Within GGA-PBE, a Hf substitutional on Ti in a sheet of TiSe2 (Hf doping level: 8.33%) is found to have a work function of 5.33 eV.
A thin (110)-oriented layer of YPbPS (thickness t ≈ 12 Å (ordered-cell indices), Bi substitution at the outermost Y sites) was studied in GGA-PBE, where its work function equals 3.66 eV.
MgBi (11-20) [P-6m2, no. 187] (7.3-Å-thick slab) was studied in LDA, where its work function equals 3.94 eV.
Within LDA, the (11-20) surface of WC-type MoN [P-6m2] (8.5 Å film) is found to have a work function of 4.46 eV. As measured, MoN (phase not stated) has a work function of 5.33 eV (capacitor top electrode material).